Simulation summary

TiW2NbSe8 in P-6m2, point defect Mo_W, 1/8 substitution; DFT (r2SCAN) (remark: doubtful: the cells may differ in a second way, such as a distortion that only some of them made, so their differences needn't come from the stated change); density of states within about 0.4 eV of the Fermi energy 0.314 states/eV per atom
oP10-FeB4, point defect Cu_Fe, 1/8 substitution; optB88-vdW; density of states within about 0.4 eV of the Fermi energy 0.343 states/eV per atom